DFT results

[r²SCAN+U] AgFeV₂O₇ (silver iron vanadium oxide) (P1̄): single-crystal elastic constant C11 = 164 GPa, single-crystal elastic constant C12 = 54.7 GPa, single-crystal elastic constant C13 = 76.8 GPa, single-crystal elastic constant C22 = 117 GPa, single-crystal elastic constant C23 = 65.8 GPa, single-crystal elastic constant C33 = 156 GPa
[r²SCAN+rVV10] C₁₀H₁₁BrO₃ (Cc): single-crystal elastic constant C11 = 22.7 GPa, single-crystal elastic constant C12 = 8.1 GPa, single-crystal elastic constant C13 = 12.2 GPa, single-crystal elastic constant C22 = 19.3 GPa, single-crystal elastic constant C23 = 9.1 GPa, single-crystal elastic constant C33 = 20.0 GPa
[r²SCAN+U] FeV(PO₄)₂ (P1): single-crystal elastic constant C11 = 172 GPa, single-crystal elastic constant C12 = 146 GPa, single-crystal elastic constant C13 = 112 GPa, single-crystal elastic constant C22 = 193 GPa, single-crystal elastic constant C23 = 111 GPa, single-crystal elastic constant C33 = 229 GPa
[r²SCAN+rVV10] CsLaS2 (R-3m): single-crystal elastic constant C11 = 76.1 GPa, single-crystal elastic constant C12 = 24.4 GPa, single-crystal elastic constant C13 = 25.8 GPa, single-crystal elastic constant C33 = 70.8 GPa, single-crystal elastic constant C44 = 22.7 GPa, single-crystal elastic constant C14 = 8.9 GPa